Compound & Symmetry & Case & Functional & Remark & Calculated band gap [eV] & expt. \\
\hline
RuNiBi$_2$ & P$\bar{3}$m1 & biaxially strained by +0.8% in the (0001) plane & PBE & - & 0.0 & - \\
wurtzite CdSe & P63mc & +1.5% biaxial strain in the (0001) plane, other dimensions held & HSE06 & - & 1.6 & unstrained CdSe (hexagonal, P63mc): band gap = 1.7 eV \\
Pt3SeS5 & - & sheet, +1.5% biaxial strain in its plane & rSCAN & - & 1.8 & - \\
HfZr$_2$Al$_2$N$_5$ & R$\bar{3}$m & - & rSCAN & - & 0.0 & - \\
NaBiSn2O6 & P4mm & at 3 GPa & r²SCAN & - & 2.3 & - \\
cubic diamond (C) & - & - & HSE06 & - & 5.4 & band gap = 5.5 eV (diamond, 300 K) \\
Zn$_2$PBr & - & sheet & HSE06@PBE & - & 1.3 & - \\
Sn2SSe & Amm2 & - & PBE0@PBE & doubtful & 1.3 & - \\